| crystal | symmetry | case | theory | remark | result |
|---|---|---|---|---|---|
| Ca2 Li1 S6 Y3 | C2/m | - | HSE06 | - | electronic density of states near the Fermi level (within about 0.4 eV) 0.261 states/eV per atom; Hill-averaged shear modulus G<sub>H</sub> 46.37 GPa; Young's modulus (Voigt–Reuss–Hill average) 113.9 GPa; highest zone-center phonon frequency of the computed cell 299.5 cm⁻¹; ΔE<sub>mix</sub> vs. R-3m CaYS<sub>2</sub> and R-3m LiYS<sub>2</sub> -2.755 meV per atom; VRH Poisson's ratio 0.228 |
| Pt5 Se6 Te4 | P-3m1 | - | r2SCAN+D3(BJ) | - | electronic density of states near the Fermi level (within about 0.4 eV) 0.327 states/eV per atom |
| C2 Hf2 N5 Ti5 | P-1 | neutral N vacancy defect (next to 3 Hf and 3 Ti), 28 atoms/cell | LDA | - | electronic density of states near the Fermi level (within about 0.4 eV) 0.350 states/eV per atom |
| Rh2 Y1 Zn3 | P6/mmm | - | WC | - | electronic density of states near the Fermi level (within about 0.4 eV) 0.654 states/eV per atom |
| Al3 Co3 Ga1 | R-3m | - | OFR2 | - | electronic density of states near the Fermi level (within about 0.4 eV) 0.469 states/eV per atom; degree of spin polarisation around E<sub>F</sub> 19.53 %; largest local magnetic moment (spin contribution) 0.302 μ_B |
| C1 Mg2 N1 Ti4 | P-3m1 | P-for-C substitution, 1-in-4 replacement | vdW-DF-cx | - | electronic density of states near the Fermi level (within about 0.4 eV) 0.706 states/eV per atom |
| C1 In2 Y6 | Fm-3m | P-for-C substitution, 1-in-4 replacement | r2SCAN+SOC | - | electronic density of states near the Fermi level (within about 0.4 eV) 0.693 states/eV per atom |
| In1 Ru3 Zr2 | P4/mmm | Ni-for-Ru substitution (next to 6 Ru and 8 Zr), 1-in-12 replacement | HSE06 | - | electronic density of states near the Fermi level (within about 0.4 eV) 0.289 states/eV per atom |
| Pd1 Pt14 Ru1 | P4/mmm | neutral antisite Pd on the Pt sublattice (site 5 of 5), 32 atoms/cell | HSE06 | - | electronic density of states near the Fermi level (within about 0.4 eV) 1.099 states/eV per atom |
| Se10 Sn2 Ta1 Ti2 | P3m1 | - | HSE06+D3(BJ) | - | electronic density of states near the Fermi level (within about 0.4 eV) 0.196 states/eV per atom |
| Ge9 Sn5 | Cm | neutral Sn vacancy defect (site 2 of 5), 42 atoms/cell | SG4 | - | electronic density of states near the Fermi level (within about 0.4 eV) 0.231 states/eV per atom |
| Al3 N2 Y9 | P-3m1 | neutral antisite Al on the Y sublattice (13-fold site), 28 atoms/cell | PBEsol | - | electronic density of states near the Fermi level (within about 0.4 eV) 0.636 states/eV per atom |
| scandium monoselenide | P-6m2 | I-for-Se substitution, 1-in-18 replacement | PBEsol | - | electronic density of states near the Fermi level (within about 0.4 eV) 0.975 states/eV per atom |
| GeSi5C5Sn | Pm | P substituting for Sn, 1 in 4 | HSE06 | - | electronic density of states near the Fermi level (within about 0.4 eV) 0.080 states/eV per atom |
| As1 S2 Y3 | Immm | neutral S vacancy defect, 30 atoms/cell | r2SCAN | - | electronic density of states near the Fermi level (within about 0.4 eV) 0.378 states/eV per atom |
| C2 N3 Ti2 W3 | P3m1 | - | r2SCAN | - | electronic density of states near the Fermi level (within about 0.4 eV) 0.295 states/eV per atom; degree of spin polarisation around E<sub>F</sub> -11.20 %; largest local magnetic moment (spin contribution) 0.534 μ_B |
| Nb2 Ta1 W5 | I4/mmm | Sc-for-Ta substitution, 1-in-4 replacement | r2SCAN-L | - | electronic density of states near the Fermi level (within about 0.4 eV) 0.658 states/eV per atom |
| Co1 Hf4 Zr1 | P4/mmm | - | PBEsol | - | electronic density of states near the Fermi level (within about 0.4 eV) 1.146 states/eV per atom |
| K8 Na3 Tl13 | R-3m | - | HSE03 | doubtful: the average over energy may be far from the value at the Fermi level itself, and can even change the other way | electronic density of states near the Fermi level (within about 0.4 eV) 0.414 states/eV per atom |
| Sc3S2 | R-3m | - | PBEsol | - | electronic density of states near the Fermi level (within about 0.4 eV) 0.803 states/eV per atom |
| phi-AgIn2 | I4/mcm | Hg substituting for In, 1 in 16 | LDA | - | electronic density of states near the Fermi level (within about 0.4 eV) 0.371 states/eV per atom |
| Cu2 O1 Ti3 | P4<sub>1</sub>32 | - | PBEsol | - | electronic density of states near the Fermi level (within about 0.4 eV) 0.921 states/eV per atom; Hill-averaged shear modulus G<sub>H</sub> 90.99 GPa; Young's modulus (Voigt–Reuss–Hill average) 233.1 GPa; elastic tensor component C<sub>11</sub> 274.6 GPa; elastic tensor component C<sub>12</sub> 128.7 GPa; elastic tensor component C<sub>44</sub> 105.5 GPa |
| Ge1 Si4 Sn3 | Pmm2 | Ga-for-Si substitution (site 3 of 3), 1-in-16 replacement | PBEsol | - | electronic density of states near the Fermi level (within about 0.4 eV) 0.169 states/eV per atom |
| La1 Pt2 Zn2 | P2/m | Mg-for-Zn substitution, 1-in-12 replacement | PBEsol | - | electronic density of states near the Fermi level (within about 0.4 eV) 0.478 states/eV per atom |
| nickel diphosphide | Pnnm | - | r2SCAN | - | electronic density of states near the Fermi level (within about 0.4 eV) 0.217 states/eV per atom |
| In3 Te4 | R-3m | - | OFR2 | - | electronic density of states near the Fermi level (within about 0.4 eV) 0.243 states/eV per atom |
| NbPdCu4 | F-43m | neutral Cu-on-Pd antisite, 24-atom cell | r2SCAN | - | electronic density of states near the Fermi level (within about 0.4 eV) 0.517 states/eV per atom |
| zeta′-Au<sub>5</sub>Sn | - | - | BEEF-vdW | doubtful: the k-mesh, or the interpolation on it, may be too coarse | electronic density of states near the Fermi level (within about 0.4 eV) 0.263 states/eV per atom |
| C1 N3 Zr4 | P-1 | neutral Zr vacancy defect (site 5 of 5), 32 atoms/cell | PBEsol | - | electronic density of states near the Fermi level (within about 0.4 eV) 0.239 states/eV per atom |
| Ag1 Rh5 Se8 | F-43m | Te-for-Se substitution (next to 4 Rh), dopant: Te, 12.5% | HSE06 | - | electronic density of states near the Fermi level (within about 0.4 eV) 0.367 states/eV per atom |
| TiMo2TaS8 | P-6m2 | neutral Ta-on-Mo antisite, 36-atom cell | HSE06 | - | electronic density of states near the Fermi level (within about 0.4 eV) 0.253 states/eV per atom |
| A15 Mo<sub>3</sub>Sn | Pm-3n | La-for-Mo substitution, dopant: La, 8.33% | HSE06 | - | electronic density of states near the Fermi level (within about 0.4 eV) 0.440 states/eV per atom |